Calculated properties

aqueous cleavage of the Ti-N bond of Ti(OOH)(OH)2-NHTi(OH)3 (a cluster model of titanium nitride in peroxide) by HO2⁻ (keeping its O-O bond), 3 additional explicit water molecules, 1 M etchant, pathway in which the metal first binds the incoming group / PBE0-D3(BJ)/SMD//B3LYP-D4 (remark: this method missed its lab check; the change with temperature is unreliable; the metal has fewer neighbors than in many solids, so may react far more easily than its film; the metal may hold too few waters; ωB97M-V's barriers on metals are below measured ones; forms with a further bridge, which can be much lower, were left out) / log10 of the pseudo-first-order Eyring rate constant per bond in s⁻¹ at 80 °C and 1 mol/L etchant 6.6
Zr–O bond cleavage in ZrF3-OZr(OH)3 (a cluster model of ZrO2) by HCl in aqueous solution, 3 extra explicit H2O, [preassociated etchant] = 1 M, via initial coordination of the entering group to the metal / LC-ωPBE-D3(BJ)/SMD//B3LYP-D4 (remark: this method missed its lab check; the change with temperature is unreliable; the metal has fewer neighbors than in many solids, so may react far more easily than its film; the metal may hold too few waters; ωB97M-V's barriers on metals are below measured ones; forms with a further bridge, which can be much lower, were left out) / log10(k_Eyring/s⁻¹) per bond at 80 °C with 1 mol/L pre-associated etchant 4.3
the aqueous cleavage of the Si-H bond of SiH3-H by F⁻, 3 further explicit waters, etchant at 1 mol/L, associative path / DLPNO-CCSD(T)/CBS//B3LYP-D4 plus ωB97M-V/SMD solvation (remark: this method missed its lab check; the change with temperature is unreliable) / log10 of the pseudo-first-order Eyring rate constant per bond in s⁻¹ at 80 °C and 1 mol/L etchant -5.4
the aqueous cleavage of the Si-C bond of Si(OH)3-CH2OH (a cluster model of a low-k film, as made or after a plasma) by OH⁻, 3 further explicit waters, etchant at 1 mol/L, associative path / DLPNO-CCSD(T)/CBS//B3LYP-D4 plus ωB97M-V/SMD solvation (remark: this method missed its lab check; the change with temperature is unreliable) / log10 of the pseudo-first-order Eyring rate constant per bond in s⁻¹ at 80 °C and 1 mol/L etchant -4.4
aqueous cleavage of the Si-N bond of Si(NH2)3-NH2 (a cluster model of silicon nitride) by NH2OH (by its O), microsolvated by 3 extra waters, 1 mol/L etchant, associative route / ωB97M-V/C-PCM//B3LYP-D4 (remark: this method missed its lab check; the change with temperature is unreliable; ωB97M-V's Si-N barriers are far below those from measured etch rates) / log10 of the pseudo-first-order Eyring rate constant per bond in s⁻¹ at 80 °C and 1 mol/L etchant 0.1
Si–C bond hydrolysis of the low-k SiCOH model cluster Si(OH)3-CH3 in liquid water, +3 explicit H2O, pure H2O, associative / LC-ωPBE-D3(BJ)/SMD//B3LYP-D4 (remark: this method missed its lab check; the change with temperature is unreliable) / common logarithm of the transition-state theory (TST) rate per bond per second in pure water at 80 °C -19.5 / common logarithm of the transition-state theory (TST) rate per bond per second in pure water at 160 °C -15.3
HF-induced splitting of Si(OSiH3)2(OH)-OSiH3 (SiO2 model cluster) at its Si–O bond with H3O⁺ as co-reactant under aqueous conditions, associative reaction path, 1 M etchant as a preformed complex, 3 added explicit waters / DLPNO-CCSD(T)/CBS//B3LYP-D4 plus ωB97M-V/SMD solvation (remark: this method missed its lab check; the change with temperature is unreliable) / log10(k_Eyring/s⁻¹) per bond at 80 °C with 1 mol/L pre-associated etchant -0.5
the aqueous oxidation of the Si-H bond of Si(SiH3)3-H (a cluster model of silicon) by peracetic acid, 3 further explicit waters, etchant at 1 mol/L, one-step oxidation / LC-ωPBE-D3(BJ)/SMD//B3LYP-D4 (remark: this method missed its lab check; the change with temperature is unreliable; B3LYP-D4 and ωB97M-V disagree, so the saddle may be misplaced) / log10 of the pseudo-first-order Eyring rate constant per bond in s⁻¹ at 80 °C and 1 mol/L etchant -13.0